Tc on Al's site in alpha-Al2O3 [R-3c] (charge +1, spin 3/2, about C3 symmetry, nucleus: Tc with 6 O at 1.96 to 2.00 Å, part of the defect and with the most spin) was studied in r2SCAN on HSE06 geometries (remark: transition-metal guests' couplings missed their lab check; the orbital term is left out, and may be large), where its ⁹⁹Tc Fermi-contact hyperfine constant equals -343 MHz and its ⁹⁹Tc dipolar hyperfine constant b (A∥ = a + 2b) equals 1.59 MHz.